Simulation summary

* amorphous HfO2 with 6.7 OH per nm², surface Hf atom (bonded to 6 O, and to O of the adsorbate; 3.3 Å below the adsorbate-free surface's top heavy atom; one of 2 alike) beside intact adsorbed Ti(OMe)4, coverage 0.84 per nm²: r²SCAN ΔSCF on r²SCAN+rVV10 geometries (remark: its lab check passed, but had no case like this; one small patch, and a learned potential made the glass; its calibration, in a metal, may not carry over; a bond of the surface opens; less sure for a transition metal in a compound) core-level Hf 4f7/2 binding energy (from the vacuum level of the adsorbate-free surface, calibrated to one measured line) 20.51 eV